Ni6Zn5Ga [P2/m]; r²SCAN; CIELAB lightness L*: 80; CIE 1976 a* coordinate: 1; CIE 1976 b* coordinate: 15; C* (CIELAB color): 15
LaIrZnAl [R3m]; r²SCAN; CIELAB lightness L*: 75; CIE 1976 a* coordinate: 7; CIE 1976 b* coordinate: 0.00; C* (CIELAB color): 7